When the Ni₂Si/InAlP₂(001) contact is calculated with r²SCAN with HSE06 band edges (remark: this method failed a lab check: a barrier's change between two contacts on one III–V crystal; this method failed a lab check: a barrier's change between two nitrides or other such compounds on Si or Ge), the barrier height Φ_Bn is 1.19 eV and the barrier height Φ_Bp is 1.04 eV. We ran r²SCAN+rVV10 with HSE06 band edges on Al3Sc(111) on MgF2(110) (rutile structure) and found that its barrier height Φ_Bn is 2.26 eV. When tetragonal FeNi(100) on top of cubic MgS(100), coincidence cell 2 is calculated with r²SCAN+rVV10 with HSE06 band edges (remark: this method failed a lab check: a barrier's change between two metals on one substrate), the barrier height Φ_Bn is 1.39 eV and the barrier height Φ_Bp is 2.44 eV. When fcc Au(110) on top of cubic SrF₂(110) is calculated with r²SCAN+rVV10 with HSE06 band edges (remark: this method failed a lab check: a barrier's change between two metals on one substrate), the barrier height Φ_Bn is 3.94 eV and the barrier height Φ_Bp is 5.13 eV. When CsCl-type HoHg(110) on top of monoclinic Sc₂Si₂O₇(110), coincidence cell 2 is calculated with r²SCAN+rVV10 with HSE06 band edges (remark: this method failed a lab check: a barrier's change between two metals on one substrate; 4f levels left out), the barrier height Φ_Bn is 1.29 eV and the barrier height Φ_Bp is 5.10 eV. We ran r²SCAN+rVV10 with HSE06 band edges on P63/mmc Be(10-10) on C2/c Ta2O5(110) (remark: this method failed a lab check: a barrier's change between two metals on one substrate) and found that its barrier height Φ_Bn is 0.723 eV and its barrier height Φ_Bp is 3.96 eV. We ran r²SCAN+rVV10 with HSE06 band edges on Pnma Co2Si(101) on P63/mmc BN(0001) (remark: this method failed a lab check: a barrier's change between two metals on one substrate) and found that its barrier height Φ_Bn is 2.58 eV and its barrier height Φ_Bp is 2.93 eV. When the single-layer GeS/Ti(0001) interface is calculated with r²SCAN+rVV10 with HSE06 band edges (remark: the sheet didn't stay whole; this method failed a lab check: a barrier's change between two contacts, against spectra), the barrier height Φ_Bn is 1.39 eV and the barrier height Φ_Bp is 1.01 eV. We ran r²SCAN with HSE06 band edges on the Co₂Si/Ga₂AsP(110) contact (remark: this method failed a lab check: a barrier's change between two contacts on one III–V crystal; this method failed a lab check: a barrier's change between two nitrides or other such compounds on Si or Ge) and found that its barrier height Φ_Bn is 0.865 eV and its barrier height Φ_Bp is 0.943 eV. We ran r²SCAN+rVV10 with HSE06 band edges on fcc Au(111) on top of rhombohedral ZnTiO₃(0001) (remark: this method failed a lab check: a barrier's change between two metals on one substrate) and found that its barrier height Φ_Bn is 2.44 eV and its barrier height Φ_Bp is 2.32 eV. We ran r²SCAN with hybrid band edges on a GaN channel with an Al₀.₇B₀.₃O₀.₆N₀.₆ dielectric (remark: a learned potential made the glass; this method failed a lab check: barrier for electrons) and found that its conduction-band offset ΔE_c (barrier for electrons) is 2.47 eV. We ran r²SCAN+rVV10 with HSE06 band edges on monolayer PtSe2 on Pt(110) (remark: this method failed a lab check: a barrier's change between two contacts, against spectra) and found that its barrier height Φ_Bn is 1.11 eV and its barrier height Φ_Bp is 0.634 eV.